| compound | case | functional | remark | result |
|---|---|---|---|---|
| β-Si3N4(10-10) with 4.5 NH2 and 4.5 NH per nm² | band of the bend of NH bonded to two Si (one mode per cell) at the reacting site after the step N-H* + SiMe3(NMe2) → N-SiMe3* + HNMe2, 1.3 nm² cell | PBEsol | not checked against measurements; the product may have lower forms | infrared band strength per cell for out-of-plane polarisation 60 km/mol |
| H/Si(100)-(2×1) at 1 ML coverage (one H on each dimerized Si) | band of the twist of CH2 bonded to C and N (mixed with the rock of CH3 bonded to C; wag of CH2 bonded to C and N; 6 modes per cell) at the reacting site after the step Si-H* + Hf(NEt2)4 → Si-Hf(NEt2)3* + HNEt2, in-plane cell area of 1.2 nm² | PBEsol | not checked against measurements; the product may have lower forms; rough, from few k-points | IR intensity per cell summed over both in-plane directions 51 km/mol |
| amorphous InGaZnO4 with a surface OH density of 6.9 nm⁻² | band of the O-H stretch of hydrogen-bonded OH bonded to In and Zn (one mode per cell) at the reacting site after the step O-H* + O-AlMe2* → (O)2AlMe* + CH4 (earlier: AlMe3 monomer binds at O-H and loses Me as CH4), in-plane cell area of 1.2 nm² | PBEsol | not checked against measurements; one small patch, and a learned potential made the glass; another conformer than in r2SCAN+rVV10; the product may have lower forms; rough, from few k-points | IR intensity per cell summed over both in-plane directions 790 km/mol |
| OH-terminated α-cristobalite SiO2(101) with 4.9 single Si-OH groups per nm² | band of the O-H stretch of OH bonded to Si (one mode per cell) at the reacting site before the step Ta-O-H* + HfCl4 → Ta-O-HfCl3* + HCl (earlier: TaCl5 binds at O-H and loses Cl as HCl, then H2O replaces the grafted group's Cl with OH, releasing HCl (four times)), in-plane cell area of 1.6 nm² | rev-vdW-DF2 | not checked against measurements | infrared band strength per cell for out-of-plane polarisation 3.4 km/mol |
| bare Mo(110) | band of the skeletal bend at CH bonded to two C and two Mo (mixed with the bend of CH bonded to two C and two Mo; the higher in wavenumber of 2 such; one mode per cell) at the reacting site before the step C5H5* + H* → CpH (earlier: CpH dissociates at a bond to H), 1.1 nm² cell | PBEsol | not checked against measurements | infrared band strength per cell for out-of-plane polarisation 0.0 km/mol |
| bare ruthenium (0001) substrate | band of the skeletal bend at C bonded to O, two Ru and W (mixed with the skeletal bend at Ru bonded to C, O and 9 Ru; the 3rd highest in wavenumber of 3 such; one mode per cell) at the reacting site after the step W(CO)6 → W(CO)5* + CO*, in-plane cell area of 1.0 nm² | r2SCAN+rVV10 | not checked against measurements; the product may have lower forms | infrared band strength per cell for out-of-plane polarisation 2.2 km/mol |
| bare iridium (111) substrate | band of the antisymmetric deformation of CH3 bonded to Al and Ir (the lower in wavenumber of 2 such; one mode per cell) at the reacting site before the step Cl* + AlMe2* → AlMe2Cl (earlier: AlMe2Cl monomer dissociates at its bond to Cl), in-plane cell area of 1.0 nm² | rev-vdW-DF2 | not checked against measurements | infrared band strength per cell for out-of-plane polarisation 0.0 km/mol |
| Si0.5Ge0.5(100)-(2×1), with one H on each dimer atom | band of the bend of GeH bonded to Ge and two Si (2 modes per cell) at the reacting site after the step Si-H* + MoO2Cl2 → Si-MoO2Cl* + HCl, 1.2 nm² cell | r2SCAN+rVV10 | not checked against measurements; one random arrangement of the alloy; the product may have lower forms | infrared band strength per cell for out-of-plane polarisation 0.4 km/mol |